Calculated properties

When the 24 In atoms in low-density non-crystalline InGaZnO4 (mass density 5.24 g/cm³) (quenched structure 2, no defects) is calculated with DFT (r2SCAN) (remark: such values missed their lab check, which had only other elements; a learned potential made the glass), the overall mean magnitude of the ¹¹⁵In NMR quadrupolar coupling C_Q is 208 MHz, the mean absolute ¹¹⁵In quadrupolar coupling constant C_Q over the 3 sites coordinated by 4 O atoms is 306 MHz, the mean absolute ¹¹⁵In quadrupolar coupling constant C_Q over the 13 sites coordinated by 5 O atoms is 222 MHz and the mean absolute ¹¹⁵In quadrupolar coupling constant C_Q over the 7 sites coordinated by 6 O atoms is 146 MHz.
When the 32 In atoms in amorphous In-Ga-Zn-O (In:Ga:Zn = 4:2:3) (quenched structure 6, no defects) is calculated with r²SCAN with semicore states (remark: such values missed their lab check, which had only other elements; a learned potential made the glass), the overall mean magnitude of the ¹¹⁵In NMR quadrupolar coupling C_Q is 200 MHz, the mean absolute ¹¹⁵In quadrupolar coupling constant C_Q over the 3 sites coordinated by 4 O atoms is 157 MHz, the mean absolute ¹¹⁵In quadrupolar coupling constant C_Q over the 19 sites coordinated by 5 O atoms is 217 MHz and the mean absolute ¹¹⁵In quadrupolar coupling constant C_Q over the 10 sites coordinated by 6 O atoms is 180 MHz.